DFT results

Within rigid-ion Morse (force field), rutile-type silicon(IV) oxide is found to have a relative total energy (C2/c phase taken as zero) of 213.2 meV per atom.